[HSE06 ΔSCF on r2SCAN+rVV10 geometries] clean (001)-oriented monoclinic HfO2 surface, Cl atom (bonded to Cl, and to O and Hf of the surface) of intact adsorbed Cl2, coverage 0.95 per nm² (remark: its lab check passed, but had no case like this; the surface is metastable, as it has a lower form; partly dissociated, with a bond stretched by over 18%; at best metastable, as a reacted form is lower; a bond of the surface opens; less sure, as electrons probably drifted into a level that the hole pulls down): binding energy Eb of the chlorine 2p3/2 level with respect to the vacuum level of the surface without adsorbates (calibrated to one measured line) = 206.83 eV